vanadium digermanide (VGe₂) in No. 180, (11-20)-oriented surface, 6.3 Å slab | MACE-MPA-0 (machine-learned potential) | E_surf 1.26 J m-2
Pd8AuIn2 in Immm, (010) surface, 10.6 Å film | r2SCAN | E_surf 1.45 J m-2
ZrNbGa in P4/nmm, (100) surface, 9.6 Å film | GAM (remark: doubtful: it includes the strain energy of another functional's geometry) | E_surf 2.40 J m-2
AlIn₃O₆(11-20) in No. 187, 5.1 Å slab | r2SCAN | E_surf 1.28 J m-2